Ba3CaSn2Sb4 (space group C2) was studied in HSE06, where its calculated band gap equals 0.00 eV.

InGa7PSb7 (space group Cm) was studied in MS0, where its calculated gap between filled and empty levels equals 0.179 eV.

Within AM05, a (11-20)-oriented surface of Si4C (space group R-3m) (5.2 Å film) is found to have a density of states within about 0.2 eV of the Fermi level of 0.194 states/eV per atom.

Within LDA, a sheet of TiSn3S3Se5 (space group Pm) (1 layer) (remark: doubtful) is found to have an electron affinity of 6.11 eV.

A (110) film of ScAuAgGa (about 9 Å thick) was studied in HSE06, where its density of states within about 0.2 eV of the Fermi level equals 0.361 states/eV per atom.

A neutral H interstitial in ScZnIn2 (space group Cmcm) (32-atom cell) was studied in BEEF-vdW, where its density of states within about 0.4 eV of the Fermi level equals 0.441 states/eV per atom.

Within r²SCAN, a (10-10)-oriented surface of Sc4Ag2InAl (space group R-3m) (4.2 Å film) is found to have a surface energy of 1.40 J/m².

Within r²SCAN, MgScTi4Co6 (space group I4/mmm) is found to have a net moment of 0.26 μB per atom.